First-principles data

HSE06 multiphonon capture (equal parabolas, linear coupling) plus radiative capture run on impurity atom of cadmium in the Ga30In6N36 lattice finished: log10 of the hole-capture rate coefficient = -5.01 cm³/s
HSE06 multiphonon capture (equal parabolas, linear coupling) plus radiative capture run on C in Al6Ga30N36 finished: log10 of the hole-capture rate coefficient = -6.74 cm³/s
HSE06 multiphonon capture (equal parabolas, linear coupling) plus radiative capture run on impurity atom of strontium in the Al8Ga28N36 lattice finished: log10 of the hole-capture rate coefficient = -8.23 cm³/s
VASP (HSE06 on PBE+U geometries) run on impurity atom of cadmium in the Ga35In1N36 lattice finished: log10 of the hole-capture rate coefficient = -7.06 cm³/s, radiative electron capture coefficient = 0.514 10⁻¹³ cm³/s
VASP (PBE+U) run on impurity atom of zinc in the Al9Ga27N36 lattice finished: log10 of the hole-capture rate coefficient = -4.88 cm³/s, radiative electron capture coefficient = 0.615 10⁻¹³ cm³/s
HSE06 multiphonon capture (equal parabolas, linear coupling) plus radiative capture run on Ca in GaN finished: log10 of the hole-capture rate coefficient = -5.49 cm³/s
HSE06 multiphonon capture (equal parabolas, linear coupling) plus radiative capture run on impurity atom of carbon in the Ga32In4N36 lattice finished: log10 of the hole-capture rate coefficient = -5.48 cm³/s
HSE06 multiphonon capture (equal parabolas, linear coupling) plus radiative capture run on impurity atom of magnesium in the Al30In6N36 lattice finished: log10 of the hole-capture rate coefficient = -5.33 cm³/s